With LDA, we obtain for monoclinic As4SeS3Br4 in Cm, #8 a mean electron effective mass of 0.24 m_e.
With optB88-vdW, we obtain for BaSr2CaSe2S2 in P2/m (remark: doubtful) a mean electron effective mass of 0.40 m_e.
With r2SCAN+D3(BJ), we obtain for rhombohedral Ag2HfWO6 in R-3, #148 a mean electron effective mass of 0.52 m_e.
Calculations on triclinic Lu3ScS8 in P1, #1 with vdW-DF2 yield a mean electron effective mass of 0.60 m_e.
With HISS+SOC, we obtain for orthorhombic CaB2S4 in Cccm, #66 a mean electron effective mass of 0.58 m_e.
With mTASK, we obtain for tetragonal HfZrGe2O8 in I-4m2, #119 a mean electron effective mass of 0.66 m_e.
Calculations on cubic Ca2CdTeO6 in Fm-3m, #225 with PBEsol yield a mean electron effective mass of 0.25 m_e.
Calculations on tetragonal PoGa2Te4 in I4/m, #87 with r2SCAN+D3(BJ) yield a mean electron effective mass of 0.20 m_e.